{"formula": "AlLaO₆Ru₂", "sg": "R3", "case": "on the lattice of LaScRu2O6", "xc": "r2SCAN", "magnetic moment [Bohr magnetons per atom]": 0.20}
{"formula": "tetragonal F₃KMn", "sg": "I4/mcm", "xc": "PBEsol", "remark": "not the ground state", "magnetic moment [Bohr magnetons per atom]": 1.00}
{"formula": "Mn₂MoS₂Se₄", "sg": "P3m1", "xc": "HSE06", "magnetic moment [Bohr magnetons per atom]": 0.67}
{"formula": "CrCo2Ge", "sg": "Fm-3m", "case": "-4.5% biaxial strain in the (110) plane, other dimensions held", "xc": "MS2", "magnetic moment [Bohr magnetons per atom]": 1.00}
{"formula": "Co₄FeNi₈", "sg": "C2/m", "case": "at 8 GPa", "xc": "r2SCAN", "magnetic moment [Bohr magnetons per atom]": 1.20}
{"formula": "MgMnO₃", "sg": "Cmcm", "xc": "B3LYP", "remark": "not the ground state", "magnetic moment [Bohr magnetons per atom]": 0.60}
{"formula": "CrCsH₆MgRb", "sg": "P3m1", "case": "spins alternating (10-10) planes", "xc": "r2SCAN", "magnetic moment [Bohr magnetons per atom]": 0.00}
{"formula": "Ca₂CuF₈", "sg": "C2/m", "case": "+3% biaxial strain in the (010) plane, other dimensions held", "xc": "HSE06", "magnetic moment [Bohr magnetons per atom]": 0.09}
{"formula": "CoFe", "sg": "R-3m", "expt.": "CoFe (phase not stated): saturation moment per atom 2.4 μB (293 K)", "xc": "PBEsol", "magnetic moment [Bohr magnetons per atom]": 1.94}
{"formula": "Hf2VTe6", "sg": "C2/m", "xc": "HSE06+D3(BJ)", "magnetic moment [Bohr magnetons per atom]": 0.20}
{"formula": "GaMn₆Sn", "sg": "P4/mmm", "xc": "SOGGA", "remark": "not the ground state; doubtful: the cells may be in different spin or electronic states, so their differences needn't come from the stated change", "magnetic moment [Bohr magnetons per atom]": 1.00}
{"formula": "MoSe₈Ti₂Zr", "sg": "C2/m", "case": "+3% biaxial strain in the (100) plane, other dimensions held", "xc": "HSE06", "magnetic moment [Bohr magnetons per atom]": 0.17}